Rh3In3Sn (R-3m) / r2SCAN / worst-axis ρ_0λ 15.4 ×10⁻¹⁶ Ω m²